cubic TaPt2 (Fd-3m), at the lattice parameters of TaCo2
functional: MACE-MPA-0 (machine-learned potential)
isotropic shear modulus μ (Hill approximation): 274.2 GPa
Hill-averaged Young's modulus: 741.2 GPa
C11: 1088 GPa
C12: 702.3 GPa
C44: 347.4 GPa
VRH Poisson's ratio: 0.351

monoclinic Rh2NiAg3 (C2/m)
functional: MACE-MPA-0 (machine-learned potential)
isotropic shear modulus μ (Hill approximation): 50.55 GPa
Hill-averaged Young's modulus: 135.7 GPa
VRH Poisson's ratio: 0.342
vL (polycrystal): 4.473 km/s
isotropic aggregate VS: 2.190 km/s
Debye temperature from elastic wave velocities: 294.1 K

rhombohedral Sc3AlO6 (R3)
functional: SevenNet-l3i5 (machine-learned potential)
isotropic shear modulus μ (Hill approximation): 83.79 GPa
Hill-averaged Young's modulus: 217.2 GPa
C11: 319.1 GPa
C12: 151.8 GPa
C13: 108.0 GPa
C33: 250.0 GPa

hexagonal TiZnIn (P63/mmc)
functional: MACE-MPA-0 (machine-learned potential)
isotropic shear modulus μ (Hill approximation): 44.99 GPa
Hill-averaged Young's modulus: 113.4 GPa
C11: 129.5 GPa
C12: 59.84 GPa
C13: 49.55 GPa
C33: 131.8 GPa

orthorhombic Zn2GaMg (Pmma)
functional: MACE-MPA-0 (machine-learned potential)
isotropic shear modulus μ (Hill approximation): 10.11 GPa
Hill-averaged Young's modulus: 28.52 GPa
VRH Poisson's ratio: 0.411
vL (polycrystal): 3.513 km/s
isotropic aggregate VS: 1.366 km/s
Debye temperature from elastic wave velocities: 178.5 K

tetragonal Pt2Pd3 (I4/mmm)
functional: MACE-MPA-0 (machine-learned potential)
isotropic shear modulus μ (Hill approximation): 58.35 GPa
Hill-averaged Young's modulus: 158.9 GPa
C11: 304.4 GPa
C12: 110.7 GPa
C13: 166.6 GPa
C33: 229.7 GPa

Y2AsTe (R-3m)
functional: PET-OMat-S (machine-learned potential)
isotropic shear modulus μ (Hill approximation): 38.66 GPa
Hill-averaged Young's modulus: 97.22 GPa
C11: 116.4 GPa
C12: 34.69 GPa
C13: 48.84 GPa
C33: 103.0 GPa

tetragonal Y2ScInN4 (I-4m2)
functional: PET-MAD-S 1.6 (machine-learned potential)
isotropic shear modulus μ (Hill approximation): 112.8 GPa
Hill-averaged Young's modulus: 278.4 GPa
C11: 316.8 GPa
C12: 89.53 GPa
C13: 109.2 GPa
C33: 321.9 GPa

Ta3Mo5 (Imm2)
functional: PET-OMAD-S (machine-learned potential)
isotropic shear modulus μ (Hill approximation): 78.47 GPa
Hill-averaged Young's modulus: 211.3 GPa
VRH Poisson's ratio: 0.347
vL (polycrystal): 5.035 km/s
isotropic aggregate VS: 2.439 km/s
Debye temperature from elastic wave velocities: 323.2 K

tetragonal Sr3Fe2O4Cl2 (I4/mmm)
functional: PET-OMat-S (machine-learned potential)
isotropic shear modulus μ (Hill approximation): 34.83 GPa
Hill-averaged Young's modulus: 87.98 GPa
C11: 140.6 GPa
C12: 84.53 GPa
C13: 28.36 GPa
C33: 64.92 GPa

rhombohedral TlUF6 (R-3)
functional: SOGGA
isotropic shear modulus μ (Hill approximation): 7.64 GPa
Hill-averaged Young's modulus: 19.69 GPa
C11: 33.88 GPa
C12: 13.07 GPa
C13: 5.71 GPa
C33: 26.04 GPa

rhombohedral NaAg2InCl6 (R3)
functional: PBEsol
isotropic shear modulus μ (Hill approximation): 7.85 GPa
Hill-averaged Young's modulus: 21.91 GPa
C11: 50.30 GPa
C12: 34.71 GPa
C13: 27.41 GPa